- ZnGeF6 [R-3]: r²SCAN+rVV10 formation energy -2.69 eV per atom
- CsLa2YTe4 [R-3m]: r²SCAN+rVV10 net magnetic moment 0.00 μB per atom